First-principles data

HgZnS$_{2}$, (100) surface slab, ~10 Å thick, indexed on the ordered crystal's axes, outermost S replaced by Te | PBEsol | avg. NN distance r$_{NN}$ 2.367 Å | vertical height h between the lowest and highest atoms 9.331 Å | distance from a substituent to the closest unsubstituted atom of the slab 2.556 Å
PdNi in P3m1, #156 | HSE06 | calculated E$_{g}$ 0.00 eV
Cd4Hg4S5Te3 in Pm, neutral Hg vacancy (site 2 of 4), 32-atom cell | r²SCAN+D4 | calculated highest occupied to lowest unoccupied eigenvalue gap 0.000 eV
TlCuMnSe$_{2}$ in I$\bar{4}$m2, #119, neutral V$_{Se}$ defect, calculated in a cell of 25 atoms | r²SCAN0 (remark: not the ground state) | calculated largest eigenvalue gap in the neighborhood of the Fermi level 1.817 eV | calculated highest occupied to lowest unoccupied eigenvalue gap 1.817 eV | total spin magnetic moment of the cell 25 μB | maximum atom-resolved spin moment 4.618 μB
NaHgPO4 in Cmcm, Ge substituting for P, 1 in 4 | PBEsol | total spin magnetic moment of the cell 0.976 μB | maximum atom-resolved spin moment 0.173 μB
Sc$_{4}$SbTe$_{3}$ in I4/mmm, #139, (100) facet, 8.7 Å thick film | LDA (remark: doubtful: it includes the strain energy of another functional's geometry) | specific surface energy 0.59 J/m2
HfZr2Se3Te3 in Cm, sheet, 2 layers | optB86b-vdW | work function 5.10 eV
MnFe$_{2}$Co$_{3}$ in Cmmm, #65, (010) facet, 6.0 Å thick film | SOGGA | calculated E$_{g}$ 0.00 eV
Sc$_{2}$InN in P6$_{3}$/mmc, #194, (10$\bar{1}$0) facet, 14.0 Å thick film | LDA | density of states within about 0.2 eV of the Fermi energy 0.706 states/eV per atom
CoTeI, neutral V$_{I}$ defect in a sheet, calculated in a cell of 36 atoms | r2SCAN | total spin magnetic moment of the cell 1 μB | maximum atom-resolved spin moment 0.659 μB
MoAl$_{12}$ in Im$\bar{3}$, #204, Ti$_{Al}$ defect, 4.17% Ti doping | r²SCAN+SOC | density of states within about 0.4 eV of the Fermi energy 0.374 states/eV per atom
Sc$_{2}$Hf$_{2}$N$_{3}$ in C2/m, #12 | LDA | density of states within about 0.2 eV of the Fermi energy 0.308 states/eV per atom
CdHg$_{3}$ZnTe$_{5}$ in Imm2, #44, (100) facet, 4.5 Å thick film | HSE06 | electron affinity χ 3.39 eV
C54 titanium digermanide | AM05 | density of states within about 0.4 eV of the Fermi energy 0.384 states/eV per atom
SbGaS$_{2}$Te in Cc, #9 | N12 | hole eff. mass (directional harmonic avg.) 0.400 m₀
lanthanum tantalate (LaTaO$_{4}$) in I4$_{1}$/a, #88, (001) facet, 8.6 Å thick film | N12-SX | calculated E$_{g}$ 5.98 eV